Computed values

r2SCAN+rVV10 predicts that the reaction Hf(NEtMe)4 → C12H31HfN4* + H* (by C-H scission; Hf(NEtMe)4 = tetrakis(ethylmethylamido)hafnium) at a full inhibitor layer of butanal (bound by butanal → C4H7O* + ½ H2; 4.0 per nm²), less one molecule per cell, on bare W(110) surface (1.48 nm² periodic slab model) has a q_Bader of the reacting W atom at the transition state of 0.08 e, a q_Bader of the reacting C atom at the transition state of 0.54 e and a q_Bader of the reacting H atom at the transition state of -0.34 e.